Computed values

1. HfV2C2 (space group R-3m): PET-OMAD-S (machine-learned potential) elastic constant C44 85.36 GPa, Poisson's ratio (Hill) 0.280, polycrystalline longitudinal elastic wave velocity v_l 6.376 km/s, speed of sound (shear waves, polycrystal) 3.527 km/s, θ_D^el 521.1 K
2. TaNb5N6 (space group P-6m2): MACE-MPA-0 (machine-learned potential) elastic constant C44 173.6 GPa, Poisson's ratio (Hill) 0.277, polycrystalline longitudinal elastic wave velocity v_l 7.979 km/s, speed of sound (shear waves, polycrystal) 4.431 km/s, θ_D^el 663.5 K
3. CuSnP2 (space group I-42d): PET-MAD-S 1.6 (machine-learned potential) elastic constant C44 26.74 GPa, Poisson's ratio (Hill) 0.380
4. BeGeSb2 (space group I-42d): PET-OMat-S (machine-learned potential) elastic constant C44 40.12 GPa, Poisson's ratio (Hill) 0.239, polycrystalline longitudinal elastic wave velocity v_l 4.299 km/s, speed of sound (shear waves, polycrystal) 2.518 km/s, θ_D^el 280.4 K
5. Bi3InS6 (space group R3m): PET-MAD-S 1.6+D3(BJ) (machine-learned potential) elastic constant C44 14.90 GPa, Poisson's ratio (Hill) 0.336
6. SnGe7Si4 (space group P3m1): GFN1-xTB (tight binding) elastic constant C44 23.45 GPa, Poisson's ratio (Hill) 0.326, Vickers hardness predicted by an empirical model 4.178 GPa, polycrystalline longitudinal elastic wave velocity v_l 5.030 km/s, speed of sound (shear waves, polycrystal) 2.554 km/s, θ_D^el 294.9 K
7. Ca2Co3Pt (space group R-3m): MACE-MPA-0 (machine-learned potential) elastic constant C44 39.45 GPa, Poisson's ratio (Hill) 0.314, polycrystalline longitudinal elastic wave velocity v_l 4.393 km/s, speed of sound (shear waves, polycrystal) 2.287 km/s, θ_D^el 299.1 K
8. Cd2Zn2SeTe3 (space group R3m): Stillinger-Weber (force field) elastic constant C44 19.46 GPa, Poisson's ratio (Hill) 0.306, polycrystalline longitudinal elastic wave velocity v_l 3.715 km/s, speed of sound (shear waves, polycrystal) 1.965 km/s, θ_D^el 211.6 K
9. BaScAl (space group I4/mmm): DFT-HSE06 elastic constant C44 14.81 GPa, Poisson's ratio (Hill) 0.214, polycrystalline longitudinal elastic wave velocity v_l 4.142 km/s, speed of sound (shear waves, polycrystal) 2.497 km/s, θ_D^el 256.2 K
10. Nb2W (space group I4/mmm): PET-OMAD-S (machine-learned potential) elastic constant C44 46.85 GPa, Poisson's ratio (Hill) 0.371, polycrystalline longitudinal elastic wave velocity v_l 4.589 km/s, speed of sound (shear waves, polycrystal) 2.075 km/s, θ_D^el 271.5 K
11. MoIrZn (space group P4mm): PET-OMAD-S (machine-learned potential) elastic constant C44 127.3 GPa, Poisson's ratio (Hill) 0.284, polycrystalline longitudinal elastic wave velocity v_l 4.946 km/s, speed of sound (shear waves, polycrystal) 2.717 km/s, θ_D^el 372.3 K
12. SrHfV2O8 (space group P-3m1): PET-MAD-S 1.6 (machine-learned potential) elastic constant C44 23.29 GPa, Poisson's ratio (Hill) 0.337, polycrystalline longitudinal elastic wave velocity v_l 5.005 km/s, speed of sound (shear waves, polycrystal) 2.483 km/s, θ_D^el 332.2 K
13. CsInI2 (space group R-3m): PET-MAD-S 1.6 (machine-learned potential) elastic constant C44 10.05 GPa, Poisson's ratio (Hill) 0.290, polycrystalline longitudinal elastic wave velocity v_l 2.041 km/s, speed of sound (shear waves, polycrystal) 1.109 km/s, θ_D^el 100.4 K
14. Cd6S3SeTe2 (space group P3m1): Stillinger-Weber (force field) elastic constant C44 27.19 GPa, Poisson's ratio (Hill) 0.266, polycrystalline longitudinal elastic wave velocity v_l 4.049 km/s, speed of sound (shear waves, polycrystal) 2.286 km/s, θ_D^el 249.0 K
15. MgLuAu2Zn2 (space group P-3m1): PET-OMat-S (machine-learned potential) elastic constant C44 27.48 GPa, Poisson's ratio (Hill) 0.329, polycrystalline longitudinal elastic wave velocity v_l 3.417 km/s, speed of sound (shear waves, polycrystal) 1.725 km/s, θ_D^el 216.7 K
16. HfZrGe2As2 (space group P4mm): DFT-PBEsol elastic constant C44 55.36 GPa, ħω_p (directional average) 5.128 eV, ħω_p,ab 6.010 eV, intraband plasma energy for polarisation parallel to the c axis 2.577 eV, bulk resistivity × MFP, directional mean 14.98 10⁻¹⁶ Ω m², resistivity–mean free path product in the basal plane 11.11 10⁻¹⁶ Ω m²
17. Pt3Au2 (space group R-3m): MACE-MPA-0 (machine-learned potential) elastic constant C44 28.56 GPa, Poisson's ratio (Hill) 0.402, polycrystalline longitudinal elastic wave velocity v_l 3.650 km/s, speed of sound (shear waves, polycrystal) 1.478 km/s, θ_D^el 195.7 K
18. CuNi2AuN (space group P4/mmm): PET-OMat-S (machine-learned potential) elastic constant C44 52.24 GPa, Poisson's ratio (Hill) 0.347, polycrystalline longitudinal elastic wave velocity v_l 4.870 km/s, speed of sound (shear waves, polycrystal) 2.357 km/s, θ_D^el 349.5 K
19. HfAuAg (space group I4mm): DFT-PBEsol elastic constant C44 68.97 GPa, ħω_p (directional average) 2.388 eV, ħω_p,ab 2.456 eV, intraband plasma energy for polarisation parallel to the c axis 2.245 eV, bulk resistivity × MFP, directional mean 28.15 10⁻¹⁶ Ω m², resistivity–mean free path product in the basal plane 23.92 10⁻¹⁶ Ω m²
20. Al3BN2P2 (space group P3m1): MACE-MPA-0 (machine-learned potential) elastic constant C44 54.23 GPa, Poisson's ratio (Hill) 0.288, Vickers hardness predicted by an empirical model 8.820 GPa, polycrystalline longitudinal elastic wave velocity v_l 8.317 km/s, speed of sound (shear waves, polycrystal) 4.539 km/s, θ_D^el 636.1 K
21. InNiBi (space group F-43m): DFT-PBEsol elastic constant C44 22.00 GPa, Poisson's ratio (Hill) 0.346, polycrystalline longitudinal elastic wave velocity v_l 3.518 km/s, speed of sound (shear waves, polycrystal) 1.706 km/s, θ_D^el 206.0 K
22. Ti2WC2 (space group R3m): PET-OMat-S (machine-learned potential) elastic constant C44 114.3 GPa, Poisson's ratio (Hill) 0.261, polycrystalline longitudinal elastic wave velocity v_l 6.815 km/s, speed of sound (shear waves, polycrystal) 3.877 km/s, θ_D^el 565.1 K
23. Ca2SbI (space group R-3m): PET-OMAD-S (machine-learned potential) elastic constant C44 14.24 GPa, Poisson's ratio (Hill) 0.255, polycrystalline longitudinal elastic wave velocity v_l 3.406 km/s, speed of sound (shear waves, polycrystal) 1.954 km/s, θ_D^el 200.8 K
24. Rh3P3I5Br (space group P31m): PET-MAD-S 1.6+D3(BJ) (machine-learned potential) elastic constant C44 8.02 GPa, Poisson's ratio (Hill) 0.306
25. Pb3SnS2Se2 (space group R-3m): DFT-PBEsol elastic constant C44 49.75 GPa, Poisson's ratio (Hill) 0.270, polycrystalline longitudinal elastic wave velocity v_l 3.594 km/s, speed of sound (shear waves, polycrystal) 2.018 km/s, θ_D^el 224.5 K
26. HfTa2VC3 (space group R3m): SevenNet-0 (machine-learned potential) elastic constant C44 88.43 GPa, Poisson's ratio (Hill) 0.333, polycrystalline longitudinal elastic wave velocity v_l 5.400 km/s, speed of sound (shear waves, polycrystal) 2.704 km/s, θ_D^el 388.9 K
27. MgSc2HfO6 (space group R3): MACE-MPA-0 (machine-learned potential) elastic constant C44 78.56 GPa, Poisson's ratio (Hill) 0.282, polycrystalline longitudinal elastic wave velocity v_l 6.887 km/s, speed of sound (shear waves, polycrystal) 3.795 km/s, θ_D^el 552.0 K
28. Hf2MoAg (space group P4/mmm): MACE-MPA-0 (machine-learned potential) elastic constant C44 58.19 GPa, Poisson's ratio (Hill) 0.325, polycrystalline longitudinal elastic wave velocity v_l 4.115 km/s, speed of sound (shear waves, polycrystal) 2.097 km/s, θ_D^el 261.4 K
29. MgCdPb2Sb4 (space group I-4): SevenNet-l3i5 (machine-learned potential) elastic constant C44 9.61 GPa, Poisson's ratio (Hill) 0.395, polycrystalline longitudinal elastic wave velocity v_l 2.630 km/s, speed of sound (shear waves, polycrystal) 1.094 km/s, θ_D^el 109.1 K
30. PCl3 (space group P6_3): PET-MAD-S 1.6+D3(BJ) (machine-learned potential) elastic constant C44 5.44 GPa, Poisson's ratio (Hill) 0.282
31. ZrSn2N4 (space group R3m): PET-OMAD-S+D3(BJ) (machine-learned potential) elastic constant C44 65.26 GPa, Poisson's ratio (Hill) 0.346, polycrystalline longitudinal elastic wave velocity v_l 6.310 km/s, speed of sound (shear waves, polycrystal) 3.062 km/s, θ_D^el 434.8 K
32. TaNbMo2C3 (space group R3m): PET-MAD-S 1.6 (machine-learned potential) elastic constant C44 103.8 GPa, Poisson's ratio (Hill) 0.303, polycrystalline longitudinal elastic wave velocity v_l 6.340 km/s, speed of sound (shear waves, polycrystal) 3.372 km/s, θ_D^el 492.9 K